First-principles data

Crystal; Symmetry; Case; Functional; Remark; Largest atomic spin magnetic moment [μ_B]
CdZnTe2; P3m1; Bi substituting for Cd, 1 in 9; HSEsol; -; 0.041
VSn4S5Se5; Cm, No. 8; -; DFT (r2SCAN); -; 1.245
tetragonal scheelite BiVO4; -; chlorine replacing oxygen (Cl_O), 12.5% Cl; r²SCAN+rVV10; doubtful: differences from other cells or methods may come from unequal k-meshes, smearings or other settings; 0.678
Sc5GaN6; P-3m1, No. 164; neutral scandium-site vacancy (V_Sc) (site 3 of 3), 48-atom cell; DFT (PBEsol); -; 0.101
Li2CoTiO4; C2/m; (010) surface, 7.4 Å film; hybrid DFT (HSE06); -; 2.591
L12 Ni3Si; -; zinc replacing silicon (Zn_Si), 1 in 8; DFT (PBE); -; 0.061
CuZnO2; P-4m2, No. 115; manganese replacing zinc (Mn_Zn), 1 in 8; DFT (PBE); doubtful; 1.398
GaInO3; R3c, No. 161; lead replacing indium (Pb_In), 12.5% Pb; DFT (PBEsol); -; 0.192